Calculated properties

r²SCAN predicts that BaZrO<sub>3</sub> (space group Imma) has an E<sub>f</sub> of -3.60 eV per atom. As measured, BaZrO3 (Pm-3m) has a formation enthalpy of -1779.5 kJ/mol (298 K).
r²SCAN+rVV10 predicts that Na<sub>2</sub>MgH<sub>4</sub> (space group Cmce) has an E<sub>f</sub> of -0.30 eV per atom.
r²SCAN predicts that Li<sub>2</sub>CoAs (space group P4/nmm) has an E<sub>f</sub> of -0.37 eV per atom.
r²SCAN predicts that Y<sub>3</sub>Pd<sub>2</sub>Pt<sub>4</sub>In<sub>3</sub> (space group P-3m1) has an E<sub>f</sub> of -0.97 eV per atom.
r²SCAN gives tetragonal AgTaO<sub>3</sub> an E<sub>f</sub> of -2.23 eV per atom.
r²SCAN gives Mo<sub>3</sub>CoB<sub>3</sub> (space group Cmcm) an E<sub>f</sub> of -0.48 eV per atom.
r²SCAN gives ZrPtAl (space group Pnma) an E<sub>f</sub> of -1.13 eV per atom.
r²SCAN gives BaIr<sub>4</sub>Sb<sub>12</sub> (space group Im-3) an E<sub>f</sub> of -0.45 eV per atom.
PBEsol gives La<sub>6</sub>LuGa (space group Fm-3m) an E<sub>f</sub> of -0.11 eV per atom.
HSE06 gives Ba<sub>7</sub>TiSn<sub>6</sub>O<sub>21</sub> (space group R-3) an E<sub>f</sub> of -2.39 eV per atom.
r²SCAN predicts that Y<sub>3</sub>Mg<sub>3</sub>N<sub>5</sub> (space group R3m) has an E<sub>f</sub> of -1.44 eV per atom.
r²SCAN predicts that RbNb<sub>4</sub>O<sub>6</sub> (space group P4/mmm) has an E<sub>f</sub> of -2.46 eV per atom.
r²SCAN+rVV10 gives K3Ag3Bi2 (space group R-3m) an E<sub>f</sub> of -0.31 eV per atom.
r²SCAN+rVV10 gives Rb<sub>2</sub>SbCl<sub>5</sub> (space group I4mm) an E<sub>f</sub> of -1.73 eV per atom.
r²SCAN+rVV10 gives LaBiO2Se (space group I4mm) an E<sub>f</sub> of -2.28 eV per atom.
r²SCAN gives Rb3NaV2O7 (space group C2/m) an E<sub>f</sub> of -2.46 eV per atom.